Simulation summary

ωB97M-V//ωB97X-D3(BJ) run on gas-phase oxidative addition of CH4 at Ir(hfac)(CO)2 to form IrH(hfac)(CH3)(CO)2, hfac: hexafluoroacetylacetonate (remark: this method missed its lab check on activation energies) finished: enthalpy barrier at 298 K with respect to the free reactants on the singlet potential energy surface = 145.3 kJ/mol